Calculated properties

| crystal | case | theory | remark | result |
|---|---|---|---|---|
| free-standing (100) slab of monoclinic (P21/c) Hf$_{0.5}$Zr$_{0.5}$O$_{2}$ with 6 cation layers | Hf and Zr in alternate planes, 1×2 cell, bare | r2SCAN+rVV10 | not checked against measurements | mean cation Bader charge in cation layer 1 (counted from the surface, mean of both faces) 2.57 e; mean cation Bader charge in cation layer 2 (counted from the surface, mean of both faces) 2.65 e; mean cation Bader charge in cation layer 3 (counted from the surface, mean of both faces) 2.66 e |
| antipolar Pbca HfO$_{2}$ (001) slab in vacuum (8 cation layers) | indexed on a 10.0 × 5.2 × 5.0 Å cell, bare | r2SCAN+rVV10 | not checked against measurements | mean cation Bader charge in cation layer 1 (counted from the surface, mean of both faces) 2.59 e; mean cation Bader charge in cation layer 2 (counted from the surface, mean of both faces) 2.64 e; mean cation Bader charge in cation layer 3 (counted from the surface, mean of both faces) 2.66 e; mean cation Bader charge in cation layer 4 (counted from the surface, mean of both faces) 2.66 e |
| free-standing (111) slab of monoclinic (P21/c) ZrO$_{2}$ with 3 cation layers | with 4 H2O taken up on each face per 49 Å² cell | r2SCAN+rVV10 | not checked against measurements | mean cation Bader charge in cation layer 1 (counted from the surface, mean of both faces) 2.68 e; mean cation Bader charge in cation layer 2 (counted from the surface, mean of both faces) 2.68 e |